Mg2Be4Se3Te3 [P3m1] | HSE06 | average volume per atom: 22.8 A^3/atom
Ni3ZnO7 [R-3, rhombohedral], +1% (0001) biaxial strain | PET-MAD-S 1.6 (machine-learned potential) | elastic strain energy: 2.222 meV per atom | mean biaxial stress (tension positive): 3.514 GPa